When ZrB2 [P6/mmm, hexagonal] (AlB2 structure, under uniaxial tensile stress along [0001]) is calculated with r²SCAN, the transverse strain along [2-1-10] at 1% tensile strain is -0.2 %, the transverse strain along [2-1-10] at 2.5% tensile strain is -0.5 %, the transverse strain along [2-1-10] at 5% tensile strain is -0.8 %, the transverse strain along [2-1-10] at 7.5% tensile strain is -1.2 %, the transverse strain along [2-1-10] at 10% tensile strain is -1.5 % and the transverse strain along [2-1-10] at 12.5% tensile strain is -1.8 %. We ran harmonic transition-state theory on rev-vdW-DF2 on the reaction Al(CH3CH(CH2)CH3)* + H* → Al* + CH3CH(CH3)CH3* on Al/Cu-terminated η2-CuAl(001) (axes b < c < a) (remark: this method missed its lab check on barriers) and found that its log10(k_rev/s⁻¹) at 300 °C, per site at unit coverages is -0.1. We ran HISS on a Si dangling bond (backed by two Si and one Ge, a centre of the Pb family) near the interface of SiO2 on Si0.75Ge0.25(001) strained to Si (0.9 Å into the Si0.75Ge0.25 from interface 1, total charge 0, reaction: Si-H + H2S → Si-SH + H2) (remark: one path at one site in one model; the reactants have a lower arrangement; not checked against measurements) and found that its ΔE_IS relative to a lone neutral passivated DB and H2S gas is 0.95 eV. We ran PBEsol on randomly placed Ge atoms on Al sites in Al [Fm-3m] (12.0 per 100 lattice sites) and found that its N(E_F) is 0.41 states/(eV atom). When the reaction Si-C + CH3OH → Si-OCH3 + H-C of one molecule with one Si-C bond in amorphous SiBCN with 8% H (modelled as Si28B24N54C8H10) (at one 1.9 Å bond picked as typical, with the attacked Si bonded to 2 N and 2 C, and the leaving C to 2 B and 2 Si at angles of 95°, 115° and 130° to the bond) is calculated with transition-state theory on r²SCAN+rVV10 (remark: not checked against measurements; the glass is a bond-switching model; other bonds change too; includes the molecule's move from another atom, where it may react more easily; the attacked bond doesn't fully break; no tunnelling or back reaction), the log10(A/s⁻¹) at 25 °C (ZPE term included in A) is 13.1, the log10(A/s⁻¹) at 400 °C (ZPE term included in A) is 12.2 and the log10(A/s⁻¹) at 900 °C (ZPE term included in A) is 11.9. We ran r²SCAN+rVV10 on r²SCAN geometries on an interstitial W atom in organosilicate glass (SiCOH) with a single methyl group per Si (defect charge +2, E_F at mid-gap, mean over cells (lowest-energy site in each)) (remark: not checked against measurements; the glass is a bond-switching model) and found that its dissolution energy relative to bulk W is 7.51 eV and its incorporation energy relative to an isolated W atom is -0.84 eV. When a surface Si atom (bonded to 4 Ni and Si, and to Ru of the adsorbate; 0.2 Å above the adsorbate-free surface's top heavy atom; one of 2 alike) beside intact adsorbed Ru(EtCp)2 on clean NiSi(010) (Pnma setting, b the shortest axis) (θ = 0.44 nm⁻²) is calculated with r²SCAN ΔSCF on r²SCAN+rVV10 geometries (remark: its lab check passed, but had no case like this; the thin slab distorts; the surface is metastable, as it has a lower form; partly dissociated, with a bond stretched by over 18%), the Si 2p3/2 BE (vs. E_F, one-point calibration to experiment) is 99.08 eV, the Si 2p3/2 core-level shift with respect to the substrate line is -0.48 eV, the initial-state Si 2p3/2 chemical shift referenced to the substrate signal is -0.46 eV and the Si 2p3/2 XPS shift due to final-state effects, measured from the substrate's own peak is -0.02 eV. When a substitutional Ag impurity at the Mg site in ordered Mg0.25Zn0.75Se [P-43m, cubic] (chemically ordered alloy) is calculated with HSE06, the zero-phonon energy for electron capture at a centre of charge 0 is 2.03 eV, the Franck–Condon shift for electron capture at charge 0 is 0.25 eV, the mean phonon energy E_ph for capture of an electron by the 0 charge state is 21 meV, the Huang–Rhys factor (lower bound) for electron capture in the 0 charge state is 11.7, the classical electron capture barrier ΔE_b (initial charge 0) is 3.23 eV and the luminescence peak if a centre of charge 0 captures an electron radiatively is 1.79 eV.